First-principles data

Q: What does HISS give for a neutral Hg vacancy defect in Ag<sub>2</sub>GeHgS<sub>2</sub>Te<sub>2</sub> (#42) (32-atom cell)?
A: The density of states within about 0.4 eV of the Fermi energy is 0.213 states/eV per atom.

Q: What does HSE06 give for a (11-20)-oriented surface of Al<sub>2</sub>Ga<sub>2</sub>NP<sub>3</sub> (#156) (3.7 Å film)?
A: The calculated band-gap energy is 3.1 eV.

Q: What does HSE06 give for the (110) surface of Nb3Cr (Fm-3m) (6.7 Å film)?
A: The calculated band-gap energy is 0.0 eV.

Q: What does SevenNet-0 (machine-learned potential) give for Te substituting for Br in Ba2AuO2Br (R-3m) (1 in 4)?
A: The energy of substitution is 2.2 eV.